- monoclinic KTlO (010) surface (C2/m, monoclinic), 3.6 Å film: PBEsol calculated band gap E_g 1.7 eV
- Au8Zn2Sn (C2/m), (100) surface, 7.1 Å film: r²SCAN calculated band gap E_g 0.0 eV
- Ti2IrAl8 (P4/mmm): r²SCAN calculated band gap E_g 0.0 eV
- LaScNi2Sn2 (P-3m1), (10-10) surface, 15.3 Å film: PBEsol calculated band gap E_g 0.0 eV
- Hf2Mo3Ge4 (P21/c), (100) surface, 12.8 Å film: HSE06 calculated band gap E_g 0.0 eV
- tetragonal LaFeSn3 (100) surface (I4mm, tetragonal), 4.7 Å film: PBEsol+DMFT calculated band gap E_g 0.0 eV
- rhombohedral LaPdCuGa (R3m, rhombohedral): r²SCAN calculated band gap E_g 0.0 eV
- cubic Cs2WBr6 (110) surface (Fm-3m, cubic), 11.2 Å film: HSE06 (remark: doubtful) calculated band gap E_g 0.6 eV
- tetragonal RuNi2Al3 (101) surface (P4/mmm, tetragonal), 11.2 Å film: LDA calculated band gap E_g 0.0 eV
- cubic NaBa2O6I (Fm-3m, cubic): HSE06 calculated band gap E_g 4.6 eV
- monoclinic ordered Hf0.5Ti0.5Se1.5Te0.5 (Pm, monoclinic), two-dimensional structure, 2 layers: LDA calculated band gap E_g 0.0 eV
- Zr3NbN3 (Cmcm), (001) surface, 11.5 Å film: HSE06 calculated band gap E_g 0.0 eV